{"formula": "GaAl4N2As3", "sg": "I-4m2", "xc": "DFT (PBEsol)", "E_form [eV/atom]": -0.5}
{"formula": "Na2CuNbS4", "sg": "I-42m", "xc": "DFT (PBEsol)", "E_form [eV/atom]": -0.8}
{"formula": "magnesium cadmium zinc sulfide (Mg₂CdZn₂S₅)", "sg": "I4̄m2", "xc": "r2SCAN meta-GGA", "E_form [eV/atom]": -1.2}
{"formula": "barium magnesium hafnium selenide (BaMgHfSe₄)", "sg": "P4/nbm", "xc": "DFT (PBEsol)", "E_form [eV/atom]": -1.4}
{"formula": "VZn₃ intermetallic", "sg": "P6₃/mmc", "xc": "PET-OMat-S (machine-learned potential)", "E_form [eV/atom]": 0.0}
{"formula": "GeSi3", "sg": "Cmme", "xc": "DFT (PBEsol)", "E_form [eV/atom]": 0.1}
{"formula": "ordered Ta₀.₂₅Nb₀.₇₅P", "sg": "Cm", "xc": "optB88-vdW", "remark": "doubtful: it includes the strain energy of another functional's geometry", "E_form [eV/atom]": -1.0}
{"formula": "ScZrIr2", "sg": "Cmmm", "xc": "optB88-vdW", "E_form [eV/atom]": -1.0}
{"formula": "Fe₇Mn intermetallic", "sg": "Im3̄m", "xc": "HSE06 hybrid DFT", "E_form [eV/atom]": 0.1}
{"formula": "TiMo3C2P2", "sg": "P3m1", "xc": "r2SCAN meta-GGA", "E_form [eV/atom]": -0.5}
{"formula": "GeBiSe₃", "sg": "R3̄", "xc": "optPBE-vdW", "E_form [eV/atom]": -0.3}
{"formula": "Sn₂AsS", "sg": "R3̄m", "xc": "HSE06 hybrid DFT", "E_form [eV/atom]": -0.1}
{"formula": "magnesium bismuth oxide (MgBi₂O₆)", "sg": "P3̄1m", "xc": "HSE06 hybrid DFT", "E_form [eV/atom]": -1.1}
{"formula": "BaHfSb₂O₈", "sg": "P3̄m1", "xc": "r2SCAN meta-GGA", "E_form [eV/atom]": -2.2}
{"formula": "Nb₄InC₂Se", "sg": "P6̄m2", "xc": "DFT (PBEsol)", "E_form [eV/atom]": -0.6}
{"formula": "Ag₅Y intermetallic", "sg": "P4/mmm", "xc": "HSE06 hybrid DFT", "E_form [eV/atom]": -0.1}